Computed values

thoreaulite (O<sub>6</sub>SnTa<sub>2</sub>), H<sub>i</sub> center by r²SCAN with HSE06 band edges => (1-/1+) charge transition level above the VBM 2.39 eV, (1-/1+) charge transition level below the CBM 0.65 eV
beta-gallium oxide [C2/m], S<sub>O</sub>-Ti<sub>Ga</sub> complex by PBE0 => (1+/3+) charge transition level above the VBM 1.67 eV, (0/1+) charge transition level above the VBM 3.76 eV
SSe<sub>2</sub> [C2], F<sub>S</sub> center by DFT-HSE06 => (0/1+) charge transition level above the VBM 0.50 eV, (0/1+) charge transition level below the CBM 1.55 eV, (1-/0) charge transition level above the VBM 1.23 eV, (1-/0) charge transition level below the CBM 0.82 eV
ZnGa<sub>2</sub>Se<sub>4</sub> (zinc gallium selenide) [P-42m], v<sub>Se</sub> center by r²SCAN with HSE06 band edges (remark: further charges may be stable) => (0/2+) charge transition level above the VBM 0.87 eV, (0/2+) charge transition level below the CBM 1.30 eV, (2-/0) charge transition level above the VBM 1.94 eV, (2-/0) charge transition level below the CBM 0.23 eV
alpha-Si3N4 [P31c], O on N's site, site 6c at 0.0 0.69 0.04 by DD-RSH-CAM => (1-/1+) charge transition level above the VBM 4.82 eV, (1-/1+) charge transition level below the CBM 2.48 eV
molybdenite (molybdenum disulfide) [P6<sub>3</sub>/mmc], Cl<sub>S</sub>-v<sub>S</sub> complex by DFT-r2SCAN => (1-/0) charge transition level above the VBM 0.73 eV
3R-silver indium oxide, F<sub>O</sub> center by r²SCAN with HSE06 band edges => (0/1+) charge transition level above the VBM 1.56 eV, (0/1+) charge transition level below the CBM 0.06 eV
AlCuSSe [I2<sub>1</sub>2<sub>1</sub>2<sub>1</sub>], v<sub>S</sub> center by DD-RSH-CAM => (0/2+) charge transition level above the VBM 1.01 eV, (0/2+) charge transition level below the CBM 2.34 eV, (1-/0) charge transition level above the VBM 2.34 eV, (1-/0) charge transition level below the CBM 1.01 eV, (2-/1-) charge transition level above the VBM 3.01 eV, (2-/1-) charge transition level below the CBM 0.34 eV